Computed values

At the r2SCAN meta-GGA level, WC [P-6m2] (WC-type structure, in shear on (0001) along [2-1-10], other stresses relaxed) shows a length of the most stretched W–C bond at 0% shear strain of 2.199 Å, a length of the most stretched W–C bond at 1.4% shear strain of 2.213 Å, a length of the most stretched W–C bond at 3.5% shear strain of 2.234 Å, a length of the most stretched W–C bond at 7% shear strain of 2.272 Å, a length of the most stretched W–C bond at 10.5% shear strain of 2.314 Å and a length of the most stretched W–C bond at 14% shear strain of 2.359 Å.